6H-SiC [P63mc], started as P63mc (form 1) / PET-OMat-S (machine-learned potential) / ΔE relative to P3m1: 0.50 meV atom⁻¹
2H-germanium carbide, initialized in the wurtzite phase / r²SCAN / ΔE relative to P3m1: 3.93 meV atom⁻¹
ordered Cd0.5Zn0.5Te [R3m, #160] / BLYP (remark: doubtful: it includes the strain energy of another functional's geometry) / ΔE relative to P3m1: -7.08 meV atom⁻¹
Y3ScO6 [Cmc21] / LDA (remark: doubtful: it includes the strain energy of another functional's geometry) / ΔE relative to P3m1: -26.81 meV atom⁻¹
B2 titanium aluminide [Pm-3m, #221] / WC (remark: doubtful: it includes the strain energy of another functional's geometry) / ΔE relative to P3m1: -166.1 meV atom⁻¹
ordered ZnS0.5Se0.5 [P-4m2, #115] / GGA-PBE / ΔE relative to P3m1: -1.32 meV atom⁻¹
ordered InP0.5As0.5 [P-4m2, #115] / PW91 / ΔE relative to P3m1: -8.04 meV atom⁻¹
SiSn [P63mc] / LDA (remark: doubtful: it includes the strain energy of another functional's geometry) / ΔE relative to P3m1: 12.84 meV atom⁻¹
RuCo [R-3m, #166] / BLYP (remark: not the ground state; doubtful: it includes the strain energy of another functional's geometry) / ΔE relative to P3m1: 67.10 meV atom⁻¹
2H delafossite copper gallium oxide / PBE+D3(BJ) / ΔE relative to P3m1: -302.3 meV atom⁻¹
ordered Sn0.5Ge0.5 [F-43m, #216] / GFN1-xTB (tight binding) / ΔE relative to P3m1: -60.36 meV atom⁻¹
zinc-blende ZnS [F-43m] / GGA-PBE / ΔE relative to P3m1: -0.70 meV atom⁻¹